At the LDA level, As(Si) (next to 4 Co) in CoNiSi4 (space group P4/nmm) (site fraction 1/32) shows a ΔE_sub of 0.9 eV.